DFT results

crystal & space group & system & method & result \\
\hline
SrBaTe₂ & R3̄m, no. 166 & +3% uniaxial strain along [11-20] & optB86b-vdW & energy relative to the unstrained cell 4.228 meV/atom; uniaxial stress, positive in tension 1.156 GPa \\
Sb₂S₂Te & R3̄m, no. 166 & -0.75% biaxial strain in the (0001) plane & optB86b-vdW & energy relative to the unstrained cell 0.866 meV/atom; mean in-plane stress, positive in tension -0.668 GPa \\
paramontroseite vanadium dioxide & - & -1% biaxial strain in the (001) plane & MACE-MPA-0 (machine-learned potential) & energy relative to the unstrained cell 1.971 meV/atom; mean in-plane stress, positive in tension -2.753 GPa \\
magnesium metagermanate ilmenite & - & -1.5% biaxial strain in the (10-10) plane & r2SCAN meta-GGA & energy relative to the unstrained cell 5.080 meV/atom; mean in-plane stress, positive in tension -5.698 GPa \\
RbAg2RhF6 & R-3 & -0.8% biaxial strain in the (11-20) plane & r2SCAN meta-GGA & energy relative to the unstrained cell 0.278 meV/atom; mean in-plane stress, positive in tension -0.337 GPa \\
Sc4Se3SCl4 & Fmm2 & -2% biaxial strain in the (001) plane & rVV10 & energy relative to the unstrained cell 7.993 meV/atom; mean in-plane stress, positive in tension -2.686 GPa \\
silicon carbide & P3m1, no. 156 & +3% biaxial strain in the (11-20) plane & PET-OMAD-S (machine-learned potential) & energy relative to the unstrained cell 29.42 meV/atom; mean in-plane stress, positive in tension 14.51 GPa \\
Co₂Yb & Fd3̄m, no. 227 & +3% biaxial strain in the (001) plane, other dimensions held & SevenNet-0 (machine-learned potential) & energy relative to the unstrained cell 10.80 meV/atom; mean in-plane stress, positive in tension 3.958 GPa \\